First-principles data

crystal, space group, case, theory, remark, result
the gas-phase dissociative ionization e⁻ + 2-C4F6 → CF3CC⁺ (rearranged) + CF3 + 2 e⁻, -, parent molecule: hexafluoro-2-butyne, r2SCAN-D4//ωB97X-D3(BJ), -, thermodynamic threshold energy at 0 K 15.16 eV
(110)-oriented cubic BN surface, "F4̄3m, no. 216", "19.1 Å slab, relaxed in the 1×1 cell, cut between atomic planes 1.28 Å apart, with B and N outermost on both sides", r²SCAN, on a k-mesh that may miss the band edges, calculated energy gap of the slab with surface states taken into account 3.15 eV
gas-phase reaction GaMe2(OEt) → GaMe(OEt) + Me, -, -, ωB97M-V//PBE0-D3(BJ), not checked against measurements, bond dissociation energy at 298 K (as an enthalpy) 314.7 kJ/mol; Gibbs energy change on reaction at 298 K and 1 bar 267 kJ/mol; Gibbs energy change on reaction at 500 K and 1 bar 233 kJ/mol; Gibbs energy change on reaction at 700 K and 1 bar 199 kJ/mol
reaction Rh(EtCp)(cod)(g) + 9/2 CH3CH(CH3)OH(g) → Rh(s) + 9/2 CH3C(CH3)O(g) + 15/2 C2H4(g), -, "cod: 1,5-cyclooctadiene", r2SCAN+rVV10//rev-vdW-DF2, "this method missed its lab check, putting depositions too far uphill", "electronic energy change of the reaction, ΔE 6.62 eV; ΔG at 200 °C with each gas at 1 bar 0.05 eV; ΔG at 300 °C with each gas at 1 bar -1.16 eV; ΔG at 400 °C with each gas at 1 bar -2.35 eV"
one added water molecule (whole or as two hydroxyls) in amorphous Ga-Zn oxide (Ga:Zn = 1:5), -, mean over sites beside voids, HSE06 (relaxed in HSE06), "a learned potential made the glass; not checked against measurements, and a related check on crystals missed", E(2 OH) − E(intact molecule) -0.72 eV
"initially bare Si0.5Ge0.5(100), with buckled dimers (p(2×2)), after adsorbing 6.5 Br per nm²", -, 1.23 nm² cell, r2SCAN+rVV10, one random arrangement of the alloy, Q_Bader (mean) of added Br bound to 1 Ge -0.43 e; mean Br-Ge bond length for added Br bonded to 1 Ge 2.314 Å
subsurface interstitial H under the Al-terminated γ-TiAl(110) surface, -, "indices of the four-atom cell, 1.5 H atoms/nm², most stable site up to 2.15 Å deep", rev-vdW-DF2, -, "H local vibrational mode (LVM) frequency, lowest of three, host frozen 308 cm⁻¹; H vib. freq. (fixed host, 2nd highest of 3 modes) 1025 cm⁻¹; largest of the three hydrogen vibration frequencies in the rigid-lattice approximation 1085 cm⁻¹"
non-crystalline InGaZnO₄, -, "O atom (bonded to 1 In, 1 Ga and 2 Zn; 3.36 Å from the defect) at an O vacancy (charge +2; the missing O was bonded to 1 In, 1 Ga and 1 Zn; nearest metals Ga at 2.1 Å, Zn at 2.1 Å, In at 2.5 Å, Ga at 3.0 Å and Zn at 3.4 Å)", LAK on r2SCAN geometries, such values missed their lab check; a learned potential made the glass, ¹⁷O quadrupolar coupling constant C_Q -2.41 MHz
"Ge(100)-(2×1), with one H on each dimer atom", -, "etch step (*Ge)2(*GeH)GeF + HCl(g) → (*Ge)2GeClF + *GeH2 (HCl breaking the Ge-Ge dimer bond), 1.28 nm² cell", transition-state theory on rev-vdW-DF2//r2SCAN+rVV10, r2SCAN+rVV10 missed its lab check on barriers, common logarithm of the rate in s⁻¹ per empty site for crossing the barrier from the gas at 1 Torr and 25 °C -11.4; common logarithm of the rate in s⁻¹ per empty site for crossing the barrier from the gas at 1 Torr and 250 °C -5.0; common logarithm of the rate in s⁻¹ per empty site for crossing the barrier from the gas at 1 Torr and 600 °C -1.5; log base 10 of the per-second reaction rate constant of the adsorbed species at 25 °C -7.1; log base 10 of the per-second reaction rate constant of the adsorbed species at 250 °C 1.4; log base 10 of the per-second reaction rate constant of the adsorbed species at 600 °C 5.9
N occupying the oxygen site in amorphous 1:1:2 In-Ga-Zn oxide, -, "at an O site originally bonded to Ga at 1.84 Å, Ga at 1.88 Å, Zn at 1.97 Å", DD-PBE0, "a learned potential made the glass; not checked against measurements, and a related check on crystals missed; a single hole may be bound too weakly; one site in one model; includes a lasting rearrangement of the glass", trap depth E_c − E_t (0/1+) 0.83 eV; trap level E_t − E_v (0/1+) 2.67 eV
hydroxylated α-Al₂O₃(0001) (15.3 bridging OH/nm²), -, "band of the O-H stretch of OH bonded to two Al (the higher in wavenumber of 2 such; 3 modes per cell) at the reacting site before the step O-H* + MoCl5 → O-MoCl4* + HCl, 1.4 nm² cell", rev-vdW-DF2, such values missed their lab check in r2SCAN+rVV10, intensity-weighted band center in the harmonic approximation 3732 cm⁻¹
ligand-exchange pathway from RhCl(CO)₂ + Si₂H₆ to RhH(CO)₂ + SiH₃SiH₂Cl in the gas phase, -, -, r2SCAN-D4 on a saddle from the learned potential OrbMol-v2, not checked against measurements; DFT didn't confirm this saddle, relative electronic energy of the singlet TS for step 1 of 2 (separated reactants taken as zero) -78.2 kJ/mol